hydroxylated monoclinic HfO2(001), with 7.6 bridging OH per nm², S atom (bonded to H and C, and to Hf of the surface; accepting an H bond from O) of intact adsorbed EtSH, coverage 0.95 per nm² | r2SCAN+rVV10 | r(S-H) 1.34 Å | r(S-C) 1.83 Å | adsorbate–surface S–Hf bond length 2.87 Å | H···A hydrogen-bond length (accepted from O) 2.53 Å | height h above the top non-H atom of the adsorbate-free slab 1.5 Å